Calculations on the reaction SiH2CH3* → SiH2* + CH3* (decomposition of an adsorbed fragment; the group's CH3 moves to a surface Si atom that is two bonds from its site, and its Si atom bonds to a surface Ge atom that is two bonds from its site) at the two atoms of one dimer (Si-SiH2CH3 and Si-H) on otherwise adsorbate-free Si0.5Ge0.5(001) 2×1 surface, epitaxially strained to Si (−2.0%) (periodic surface cell, 2.36 nm²) with RPBE//r2SCAN+rVV10 (remark: not checked against measurements; one random arrangement of the alloy; the reference surface relaxed to a lower form) yield an E_rxn to the product, at the best site located of -0.21 eV. Calculations on the elementary step HCHO* → HCO* + H* on N(CH3)2-covered Mo(110) with 4.5 preadsorbed N(CH3)2 per nm² (cell cross-section 1.12 nm^2) with rev-vdW-DF2 (remark: not checked against measurements; the layer rearranges into a higher form than its reference, and a lower one may exist) yield a reaction energy E_rxn, non-interacting separate adsorbates of -0.53 eV. With rev-vdW-DF2, we obtain for the elementary step CH3OH* → CH2OH* + H* on CH3-covered Ru(0001) with 5.9 preadsorbed CH3 per nm² (cell cross-section 1.02 nm^2) (remark: not checked against measurements) a reaction energy E_rxn, non-interacting separate adsorbates of -0.27 eV. With r2SCAN+rVV10, we obtain for the etch step (*N)2(*NH)SiF + HF(g) + NH3(g) → (*N)(*NH)SiF2 + *NH + NH3(g) (HF breaking the Si-N back bond (to *N), with NH3 as the proton's relay) on non-crystalline Si3N4 with surface concentrations [NH2] = 4.3 nm⁻² and [NH] = 4.3 nm⁻² (fourfold-coordinated Si, initially 1.61 Å from F and 1.70/1.78/1.82 Å from its N neighbors, 1.78 Å bond dissociates, 1.16 nm² simulation cell) (remark: not checked against measurements; its edge-sharing tetrahedra may be unusually reactive; one patch of a glass that a learned potential made; one site of one small amorphous model; other bonds change too; the surface is metastable, as it has a lower form) a reaction energy from separated reactants to separated products of -1.39 eV and a relative energy of the adsorbed product state (separated reactants = 0) of -1.65 eV. With RPBE//r2SCAN+rVV10, we obtain for the reaction O-H* + Al2Cl6 → O-Al2Cl5* + HCl (first ligand exchange) on hydroxylated α-Al2O3(0001), with 15.3 bridging OH per nm² (1.37 nm² cell) (remark: not checked against measurements; other bonds change too) a reaction energy from separated reactants to separated products of -0.79 eV, a relative energy of the adsorbed product state before desorption (separated reactants = 0) of -0.91 eV and a ΔE_des (gaseous product) of 0.13 eV. Calculations on the surface reaction CH2CH2I_ads → C2H4_ads + I_ads on single-crystal Pt(111) with r2SCAN+rVV10//rev-vdW-DF2 (remark: not checked against measurements) yield a reaction energy E_rxn, non-interacting separate adsorbates of -1.60 eV. With r2SCAN+rVV10//rev-vdW-DF2, we obtain for the reaction Al(N(CH3)2)2* + ZrF4* → Al(N(CH3)2)2F* + ZrF3* on Al-terminated D023-ZrAl3(110) (remark: this method puts whole depositions too far uphill) a reaction energy E_rxn, non-interacting separate adsorbates of 0.37 eV. Calculations on the elementary step AlHCl* + * → AlCl* + H* on NiAl(100) with Al termination with r2SCAN+rVV10//rev-vdW-DF2 (remark: this method puts whole depositions too far uphill) yield a reaction energy E_rxn, non-interacting separate adsorbates of -0.26 eV. With PBE0-D3(BJ) on r2SCAN+rVV10 geometries, we obtain for the reaction Si-CH3 + H2S → Si-SH + CH4 of one molecule with one Si-CH3 bond in Si30C10O55H30 model of organosilicate glass (SiCOH) with a methyl-to-silicon ratio of 1:3 (one representative site, d(Si–C) = 1.84 Å, attacked Si bound to 3 O + 1 C, leaving C to 3 H + 1 Si, ∠Si–C–X = 110°, 111°, 111°) (remark: the same calculation in r2SCAN+rVV10 missed its lab check on reaction energies; the glass is a bond-switching model) a net reaction energy (zero at infinitely separated molecule and glass, byproduct evolved as free gas, exothermic negative) of -0.62 eV. With RPBE//rev-vdW-DF2, we obtain for the reaction Si3H8* → SiH3SiH2* + SiH3* on Si-terminated CoSi2(111) precovered with 0.7 iPr-dad per nm² (1.49 nm² cell, iPr-dad: 1,4-diisopropyl-1,4-diazabutadiene) (remark: not checked against measurements) a reaction energy E_rxn, non-interacting separate adsorbates of -1.30 eV. With optB88-vdW//rev-vdW-DF2, we obtain for the reaction CH4* → CH3* + H* on Si-terminated tetragonal WSi2(112) precovered with 4.8 CH3 per nm² (cell cross-section 1.24 nm^2) (remark: not checked against measurements) a reaction energy E_rxn, non-interacting separate adsorbates of 0.66 eV. With RPBE//rev-vdW-DF2, we obtain for the elementary step CH3C(CH)C(CH)CH3* → CH3C(C)C(CH)CH3* + H* at the Al/Ru-terminated (110) surface of RuAl (remark: not checked against measurements) a reaction energy E_rxn, non-interacting separate adsorbates of -0.43 eV.